According to DFT-LDA, Pca2₁ HfO₂ with 12.5% Sc on cation sites, compensated by vacancies on 3.12% of O sites ((001) layer, +2% biaxial strain, one quasi-random Hf₂₈Sc₄O₆₂ structure, lowest polarization-inversion path found with no constraint on the path, 32 formula units) (remark: not checked against measurements; the path passes a structure below both polar states) has a switching barrier of 24.3 meV per formula unit.

According to HSE06 on r²SCAN+rVV10 geometries, polar Pca2₁ HfO₂ with cation-site fractions of 6.25% Mg and 6.25% Mo (all stresses relaxed to zero, one SQS model Hf₂₈Mg₂Mo₂O₆₄, homogeneous (not domain-wall) switching with polar and spacer layers swapped) (remark: not checked against measurements; may be too low, as this method's own top may lie elsewhere; another path to the same state is lower) has a switching barrier of 25.3 meV per formula unit.

At the r²SCAN+rVV10 level, Pca2₁ HfO₂ with 6.25% La on cation sites, compensated by vacancies on 1.56% of O sites ((001)-oriented film at -1% epitaxial strain, biaxial, one Hf₃₀La₂O₆₃ special quasirandom structure, uniform switching through the Pbcm phase, oxygen ions passing through the cation planes) (remark: not checked against measurements) shows a switching barrier of 151.5 meV per formula unit, an energy of the reversed state relative to the start, with the dopants left in place of 5.5 meV per formula unit and a spontaneous polarization (half the charge switched along c) of 65.7 μC/cm².

According to r2SCAN meta-GGA, polar orthorhombic (Pca21) Hf0.5Zr0.5O2 with N on 3.12% of the anion sites and compensating vacancies on 1.56% of the O sites ((001) film at -2% biaxial strain, one quasi-random Hf16Zr16O61N2 cell, uniform polarization reversal through the tetragonal structure) (remark: not checked against measurements) has a switching barrier of 50.4 meV per formula unit, an energy of the reversed state relative to the start, with the dopants left in place of 13.0 meV per formula unit and a spontaneous polarization (half the charge switched along c) of 54.1 μC/cm².

At the DFT (PBEsol) level, Ga-Y co-doped wurtzite AlN with 16.7% Ga and 16.7% Y on the cation sites (0 GPa, one Al₃₂Ga₈Y₈N₄₈ quasirandom supercell, lowest of the unconstrained ferroelectric switching paths found, 48 formula units) (remark: not checked against measurements) shows a switching barrier of 69.7 meV per formula unit.

At the HSE06 on r²SCAN+rVV10 geometries level, polar orthorhombic (Pca21) Hf₀.₅Zr₀.₅O₂ with S on 1.56% of the anion sites (unstressed, one Hf₁₆Zr₁₆O₆₃S SQS, uniform polarization inversion, SA-type oxygen displacement across the cation planes, Pbcm structure on the path) (remark: not checked against measurements) shows a switching barrier of 160.7 meV per formula unit.

According to r²SCAN+rVV10, polar orthorhombic (Pca21) HfO2 with Ti on 6.25% of the cation sites ((001) film at 0% biaxial strain, one quasi-random Hf30Ti2O64 cell, uniform polarization reversal with the polar and spacer layers swapping roles) (remark: not checked against measurements) has a switching barrier of 51.8 meV per formula unit, an energy of the reversed state relative to the start, with the dopants left in place of 0.0 meV per formula unit and a spontaneous polarization (half the charge switched along c) of 53.9 μC/cm².

At the DFT-LDA level, Zn-Hf co-doped wurtzite GaN with 16.7% Zn and 16.7% Hf on the cation sites ((0001) layer, 0% biaxial strain, one quasi-random Ga₃₂Zn₈Hf₈N₄₈ structure, lowest polarization-inversion path found with no constraint on the path, 48 formula units) (remark: not checked against measurements) shows a switching barrier of 96.9 meV per formula unit.

At the r2SCAN meta-GGA level, w-ZnO with Li at 8.33% of the metal sites and charge-balancing vacancies at 4.17% of the O sites (0 GPa, one Zn₄₄Li₄O₄₆ quasirandom supercell, lowest of the unconstrained ferroelectric switching paths found, 48 formula units) (remark: not checked against measurements) shows a switching barrier of 46.9 meV per formula unit.

At the HSE06 on r²SCAN+rVV10 geometries level, Zn-Ti co-doped wurtzite AlN with 16.7% Zn and 16.7% Ti on the cation sites ((0001) layer, -2% biaxial strain, one quasi-random Al₃₂Zn₈Ti₈N₄₈ structure, lowest polarization-inversion path found with no constraint on the path, 48 formula units) (remark: not checked against measurements) shows a switching barrier of 87.3 meV per formula unit.

At the HSE06 on r²SCAN+rVV10 geometries level, wurtzite-type Al₀.₆₇Sc₀.₃₃N doped with silicon on 8.33% of the cation sites and carbon on 8.33% of the anion sites (unstressed, one Al₂₈Sc₁₆Si₄C₄N₄₄ SQS, uniform polarity inversion across the flat-layer hexagonal state) (remark: not checked against measurements) shows a switching barrier of 145.9 meV per formula unit.

At the DFT (PBEsol) level, Ca-Hf co-doped wurtzite AlN with 8.33% Ca and 8.33% Hf on the cation sites ((0001) layer, +3% biaxial strain, one quasi-random Al₄₀Ca₄Hf₄N₄₈ structure, lowest polarization-inversion path found with no constraint on the path, 48 formula units) (remark: not checked against measurements) shows a switching barrier of 56.8 meV per formula unit.

At the HSE06 on r²SCAN+rVV10 geometries level, polar orthorhombic (Pca21) HfO2 with La on 12.5% of the cation sites and compensating vacancies on 3.12% of the O sites ((111) film at 0% biaxial strain, one quasi-random Hf28La4O62 cell, lowest unconstrained path found for polarization reversal in 32 formula units) (remark: not checked against measurements) shows a switching barrier of 95.3 meV per formula unit.

According to HSE06 on r²SCAN+rVV10 geometries, wurtzite Al0.67Sc0.33N with Ca on 8.33% of the cation sites and Ti on 8.33% of the cation sites (stress-free, one quasi-random Al24Sc16Ti4Ca4N48 cell, lowest unconstrained path found for polarization reversal in 48 formula units) (remark: not checked against measurements) has a switching barrier of 49.3 meV per formula unit.

According to DFT-LDA, polar orthorhombic (Pca21) HfO2 with Gd on 12.5% of the cation sites and compensating vacancies on 3.12% of the O sites ((111) film at -2% biaxial strain, one quasi-random Hf28Gd4O62 cell, uniform polarization reversal with oxygen crossing the cation planes, through Pbcm) (remark: not checked against measurements) has a switching barrier of 177.0 meV per formula unit, an energy of the reversed state relative to the start, with the dopants left in place of 25.7 meV per formula unit and a spontaneous polarization (half the charge switched along c) of 73.1 μC/cm².

At the r²SCAN+rVV10 level, polar orthorhombic (Pca21) Hf0.5Zr0.5O2 with Sr on 6.25% of the cation sites and W on 6.25% of the cation sites (stress-free, one quasi-random Hf14Zr14Sr2W2O64 cell, lowest unconstrained path found for polarization reversal in 32 formula units) (remark: not checked against measurements) shows a switching barrier of 13.0 meV per formula unit.

At the HSE06 on r²SCAN+rVV10 geometries level, Sr-Ti co-doped wurtzite GaN with 4.17% Sr and 4.17% Ti on the cation sites (0 GPa, one Ga₄₄Sr₂Ti₂N₄₈ quasirandom supercell, lowest of the unconstrained ferroelectric switching paths found, 48 formula units) (remark: not checked against measurements) shows a switching barrier of 95.9 meV per formula unit.

According to r²SCAN+rVV10, polar orthorhombic (Pca21) Hf0.5Zr0.5O2 with Tm on 6.25% of the cation sites and compensating vacancies on 1.56% of the O sites (stress-free, one quasi-random Hf15Zr15Tm2O63 cell, uniform polarization reversal with oxygen crossing the cation planes, through Pbcm) (remark: not checked against measurements) has a switching barrier of 148.5 meV per formula unit, an energy of the reversed state relative to the start, with the dopants left in place of 3.3 meV per formula unit and a spontaneous polarization (half the charge switched along c) of 66.4 μC/cm².

At the DFT-LDA level, Pca2₁ Hf₀.₅Zr₀.₅O₂ with 6.25% Lu on cation sites, compensated by vacancies on 1.56% of O sites (Hf₁₅Zr₁₅Lu₂O₆₃ SQS (one configuration), (111) film strained biaxially by +2%, collective polarization reversal with role reversal of polar and spacer layers) (remark: not checked against measurements) shows a switching barrier of 26.9 meV per formula unit, an energy of the reversed state relative to the start, with the dopants left in place of 8.7 meV per formula unit and a spontaneous polarization (half the charge switched along c) of 46.4 μC/cm².

According to HSE06 on r²SCAN+rVV10 geometries, polar orthorhombic (Pca21) HfO2 with Sc on 6.25% of the cation sites and compensating vacancies on 1.56% of the O sites ((001) film at 0% biaxial strain, one quasi-random Hf30Sc2O63 cell, uniform polarization reversal with the polar and spacer layers swapping roles) (remark: not checked against measurements) has a switching barrier of 64.9 meV per formula unit.

According to r2SCAN meta-GGA, cation-deficient wurtzite AlN with 2.08% of cation sites vacant to compensate Hf on 6.25% of cation sites ((0001) epitaxial film, biaxial strain of +2%, alloy modelled by one Al₄₄Hf₃N₄₈ SQS, spatially uniform P reversal passing through hexagonal BN-like layers) (remark: not checked against measurements) has a switching barrier of 230.7 meV per formula unit, an energy of the reversed state relative to the start, with the dopants left in place of 1.7 meV per formula unit and a spontaneous polarization (half the charge switched along c) of 118.6 μC/cm².

According to HSE06 on r²SCAN+rVV10 geometries, Pca2₁ Hf₀.₅Zr₀.₅O₂ with 12.5% Sc on cation sites, compensated by vacancies on 3.12% of O sites ((111) layer, 0% biaxial strain, one quasi-random Hf₁₄Zr₁₄Sc₄O₆₂ structure, lowest polarization-inversion path found with no constraint on the path, 32 formula units) (remark: not checked against measurements) has a switching barrier of 21.8 meV per formula unit.

At the DFT-LDA level, wurtzite-type AlN with yttrium substituted on 33.3% of the cation sites ((0001) epitaxial film, biaxial strain of 0%, alloy modelled by one Al₃₂Y₁₆N₄₈ SQS, spatially uniform P reversal passing through hexagonal BN-like layers) (remark: not checked against measurements) shows a switching barrier of 305.2 meV per formula unit and an energy of the reversed state relative to the start, with the dopants left in place of 1.1 meV per formula unit.

At the r2SCAN meta-GGA level, polar orthorhombic (Pca21) HfO₂ with Se on 3.12% of the anion sites (Hf₃₂O₆₂Se₂ cell at zero stress, coherent polarization reversal in which polar layers become spacers and vice versa) (remark: not checked against measurements) shows a switching barrier of 65.7 meV per formula unit, an energy of the reversed state relative to the start, with the dopants left in place of 41.7 meV per formula unit and a spontaneous polarization (half the charge switched along c) of 54.9 μC/cm².